DFT results

Calculations on ReKP2 (P63/mmc) with r2SCAN+rVV10 yield a volumetric mass density of 6.29 g/cc, an E_hull (compound itself excluded from the hull) of 92 meV atom⁻¹ and a cohesive energy of the solid of 4.39 eV per atom.
With PBEsol, we obtain for Li3Ge (Fm-3m) an electron-phonon-coupling-weighted log-average phonon energy of 18.0 meV, a λ_L (clean limit) of 40 nm, a coherence length ξ of the defect-free superconductor of 1074 nm and a twice the first moment of the Eliashberg function α²F(ω) of 336 meV².
With r²SCAN, we obtain for HgBaGe (P-6m2) a flat-surface absorptance averaged over the solar spectrum of 53 %, a plasmonic quality factor −ε_1/ε_2 at 633 nm of 0.38, a R at 633 nm of 55 % and a T_vis (daylight, 10 nm thick film) of 41 %.
With PBEsol, we obtain for Zn2Y (Imma) a ρ(300 K) of 33.6 μΩ cm.
With r2SCAN+rVV10, we obtain for wurtzstannite ZnCu2GeS4 a min. optical phonon freq. (Γ point) of 61 cm^-1 and a highest Γ-point phonon frequency including LO–TO splitting of 403 cm^-1.
With r²SCAN, we obtain for GaCdLiF6 (P-31c) an enthalpy of formation of -2.85 eV per atom.
With HSE06, we obtain for Zn2HgS3 (Cmc21) a net magnetization of 0.00 μ_B/atom.
With r²SCAN, we obtain for Ga2Ca3Si3O12 garnet a net magnetization of 0.00 μ_B/atom.
Calculations on PtSnS3 (Pnma) with HSE06+D3 yield an enthalpy of formation of -0.43 eV per atom.
When Li2SiS3 (Cmc21) is measured, the density is 1.97 g/cm³ (equilibrium orthorhombic, calculated from lattice parameters). With r²SCAN, we obtain for Li2SiS3 (Cmc21) a volumetric mass density of 1.95 g/cc, an E_hull (compound itself excluded from the hull) of -10 meV atom⁻¹ and a cohesive energy of the solid of 3.99 eV per atom.
With r²SCAN, we obtain for InCu4Li (F-43m) a ρ(300 K) of 9.1 μΩ cm.
With r2SCAN with independent particles and HSE06's gap, we obtain for GaZn3NaO5 (P1) (gap: HSE06, wavelength: 589, thickness: 500) a high-frequency dielectric constant ε_∞ in the independent-particle approximation of 3.37.